{"compound": "a 6-atom Co cluster on bare monoclinic ZrO2(-111)", "system": "lowest heaped or upright form", "method": "r2SCAN+rVV10", "shortest Co-Co distance within the cluster [Å]": 2.23, "shortest distance to a surface O atom [Å]": 1.91, "net Bader charge on the cluster [e]": 0.69, "net Hirshfeld spin moment on the cluster [μB]": 12.0, "adhesion energy against the free cluster frozen in this shape (positive if bound) [eV]": 7.48}
{"compound": "AlN(10-10)-supported Co_2 cluster (bare support)", "system": "lowest-energy 2D structure, lying flat", "method": "r2SCAN+rVV10", "shortest Co-Co distance within the cluster [Å]": 2.46, "shortest distance to a surface N atom [Å]": 2.17, "net Bader charge on the cluster [e]": -0.16, "net Hirshfeld spin moment on the cluster [μB]": 4.0, "adhesion energy against the free cluster frozen in this shape (positive if bound) [eV]": 4.65}
{"compound": "Co_5 cluster supported on bare rutile TiO2(110)", "system": "lowest-energy 2D structure, lying flat", "method": "r2SCAN+rVV10", "remark": "depends on the slab's thickness", "shortest Co-Co distance within the cluster [Å]": 2.28, "shortest distance to a surface O atom [Å]": 1.95, "net Bader charge on the cluster [e]": 1.70, "net Hirshfeld spin moment on the cluster [μB]": 10.3, "adhesion energy against the free cluster frozen in this shape (positive if bound) [eV]": 7.23}